r²SCAN+rVV10 run on As2Se2S [R3m] finished: density of states effective mass for electrons = 0.58 m_0, effective density of states in the conduction band at room temperature = 1.1e+19 cm⁻³, energy offset of the second conduction band from the first = 0.21 eV, hole effective mass = 0.50 m_0, DOS effective mass m*_DOS (holes) = 2.3 m_0, valence band effective density of states N_v at room temperature = 9e+19 cm⁻³
HSE run on Ba4Nb2TcO12 [R3m] finished: largest absolute integrated magnetization in any Tc atomic sphere = 0.45 μB
r²SCAN run on Y2Rh3Ir3B4 [P2/m] finished: CIELAB lightness L* = 79, colour parameter a* = 0.00, b* = 7, chroma (C*_ab) = 7
r²SCAN+rVV10 run on Rb2PbBr3Cl [Immm] finished: density of states effective mass for electrons = 1.2 m_0, effective density of states in the conduction band at room temperature = 3.2e+19 cm⁻³, energy offset of the second conduction band from the first = 0.19 eV, hole effective mass = 0.34 m_0, DOS effective mass m*_DOS (holes) = 1.0 m_0, valence band effective density of states N_v at room temperature = 2.6e+19 cm⁻³
r²SCAN+U run on CrGeRuO6 [P42nm] finished: effective hole mass parallel to the ab plane = 1.6 m_0, m*_h,∥c = 11 m_0
r²SCAN+U+rVV10 run on Cu2CoF8 [P-1] finished: enthalpy of formation = -1.77 eV atom⁻¹
r²SCAN+rVV10 run on C10H9Cl2NO3 [P-1] finished: C 2p electron count per atom (filled states) = 2.6, C 2p-band center vs. VBM (occupied states) = -4.93 eV, H 1s electron count per atom (filled states) = 0.6, H 1s-band center vs. VBM (occupied states) = -5.66 eV, O 2p electron count per atom (filled states) = 4.6, O 2p-band center vs. VBM (occupied states) = -3.68 eV
r²SCAN run on VPd5Pt6 [Cmmm] finished: theoretical E_gap = 0.00 eV
r²SCAN+rVV10 run on Fr2NaYbAt6 [Fm-3m] finished: electronic DOS at the Fermi energy = 0.93 per eV per atom
r²SCAN run on Rb2Ga(IO3)6 [R-3] finished: saturation magnetization = 0.023 T, degree of spin polarisation at the Fermi energy = -29 %
r²SCAN run on ScSn [Pnma] finished: ρλ product along the least favorable axis = 61.9 ×10⁻¹⁶ Ω m²
r²SCAN run on Ca2Au3Bi [P6/mmm] finished: DOS at E_F with SOC = 0.50 per eV per atom
r²SCAN shifted to the HSE06 gap run on Sr2Sb2O2S3 [C2/m] finished: refractive index n (λ → ∞) = 2.86, optical dielectric constant = 8.16, refractive index at 589 nm = 3.39, birefringence in the long-wavelength limit = 1.018, optical birefringence at 589 nm = 1.770, direct absorption onset at α = 1 μm⁻¹ = 1.77 eV
r²SCAN+rVV10 run on Li3LaI6 [C2] finished: minimum lithium–iodine bond distance d_min = 2.94 Å, minimum lanthanum–iodine bond distance d_min = 3.15 Å
HSE run on BaF3 [P21/m] finished: theoretical E_gap = 3.36 eV
r²SCAN+rVV10 run on PdBrCl [P21/c] finished: mean Bader atomic volume of palladium = 17.3 Å³, mean Bader atomic volume of bromine = 29.4 Å³, mean Bader atomic volume of chlorine = 26.4 Å³
r²SCAN run on Sr6PN2F3 [C2/m] finished: average partial charge on strontium by Bader partitioning = 1.46 e, average partial charge on phosphorus by Bader partitioning = -2.03 e, average partial charge on nitrogen by Bader partitioning = -2.00 e, average partial charge on fluorine by Bader partitioning = -0.91 e
r²SCAN+rVV10 run on BaSbS2F [P-1] finished: DOS effective mass m*_DOS (holes) = 5.9 m_0, valence band effective density of states N_v at room temperature = 3.6e+20 cm⁻³, energy spacing of the two uppermost valence bands = 0.00 eV
r²SCAN run on KHgPd2F8 [P-1] finished: electronic DOS at the Fermi energy = 0.19 per eV per atom
r²SCAN run on CuAlGe2S6 [C2/c] finished: electron effective mass at 28° from [101] = 0.56 m_0, conduction-band effective mass along b = 0.70 m_0, electron effective mass at 12° from [10−1] = 1.3 m_0
r²SCAN run on CaMn5P3 [Cmcm] finished: bare plasma frequency ω_pl = 1.87 eV, v_F,rms = 2.12 ×10⁵ m/s, figure of merit ρ_0λ = 32.3 ×10⁻¹⁶ Ω m², ω_p,min = 1.51 eV, plasma frequency along the direction where it is highest = 2.44 eV, ρ_0λ along the best axis = 20.1 ×10⁻¹⁶ Ω m²
r²SCAN+U run on Al2CrO5 [C2/c] finished: local magnetic moment on Cr = 1.76 μB
r²SCAN+rVV10 run on La4N2Se3 [C2/c] finished: electron effective mass at 44° from the a axis = 0.75 m_0, electron mass 44° off the ab-plane normal = 0.78 m_0, conduction-band effective mass along b = 4.9 m_0
r²SCAN+rVV10 run on CrMo2Se4S2 [Pc] (remark: metallic, and in good metals electrons carry most of the heat) finished: K/μ = 1.50, longitudinal sound velocity = 3.95 km/s, transverse sound velocity = 2.35 km/s, mean acoustic wave velocity = 2.60 km/s, Debye temperature (Θ_D) = 288 K, amorphous limit of the lattice thermal conductivity = 0.67 W/m·K